Calculated properties

Crystal	System	Functional	r(Rh–O) within the adsorbate [Å]	Maximum C–F bond distance in the adsorbate [Å]
Rh(hexafluoroacetylacetonate)(CO) fragment on Rh(100)	hfac: hexafluoroacetylacetonate	rev-vdW-DF2	2.15	1.36